Calculated properties

Mo3Rh2Pt [P3m1] by r2SCAN meta-GGA → calculated band gap 0.00 eV
Hf₃TaPd₂ [P4mm], in the unit cell of Hf₃ZrPd₂ by DFT-LDA → calculated band gap 0.00 eV
CoNiCuSn [Pmmm] by HSE06 hybrid DFT → calculated band gap 0.00 eV
YCuSe₂ [C2/m] by HSE06 hybrid DFT → calculated band gap 1.99 eV